Computed values

Calculations on the isolated neutral Be–Al diatomic system (pair potential normalized to the Coulomb repulsion of the bare nuclei, lowest electronic state obtained) with scalar-relativistic r2SCAN (remark: not checked against measurements) yield a screening function Φ(R = 0.25 Å) of 0.286, a screening function Φ(R = 0.3 Å) of 0.245, a screening function Φ(R = 0.35 Å) of 0.209, a screening function Φ(R = 0.4 Å) of 0.175, a screening function Φ(R = 0.45 Å) of 0.147 and a screening function Φ(R = 0.5 Å) of 0.122. Calculations on an O vacancy in amorphous In-Ga oxide (In:Ga = 1:5) (180-atom sample no. 3) with HISS + transition-state theory with r2SCAN prefactors (remark: a learned potential made the glass; not checked against measurements; corrected for the glass's own relaxation) yield a log10 D (cm²/s) at 100 °C, q = +2 of -29.2, a log10 D (cm²/s) at 200 °C, q = +2 of -23.2, a log10 D (cm²/s) at 300 °C, q = +2 of -19.3 and a log10 D (cm²/s) at 400 °C, q = +2 of -16.6.